Simulation summary

Calculations on orthorhombic PtNi5 (space group Cmmm) (uniaxial strain ∥ [001]: +1%) with BLYP yield a density of states within about 0.2 eV of the Fermi level of 1.618 states/eV per atom, a spin polarisation near the Fermi level of -76.95 % and a largest spin moment on one atom of 0.679 μB.

Calculations on TiCr3O6 (space group R3) with GGA-PBEsol yield a density of states within about 0.2 eV of the Fermi level of 0.380 states/eV per atom, a spin polarisation near the Fermi level of -99.75 % and a largest spin moment on one atom of 2.164 μB.

Calculations on cubic cadmium (space group Im-3m) with GGA-PBEsol yield a density of states within about 0.2 eV of the Fermi level of 0.402 states/eV per atom.

With r2SCAN+rVV10, we obtain for orthorhombic Ti2V2Si3Pd (space group Pmmm) a density of states within about 0.2 eV of the Fermi level of 0.656 states/eV per atom.